Task: estimate the DFT-LDA result for HfVW2 in F-43m.
Answer: V/N 15.6 Å3/atom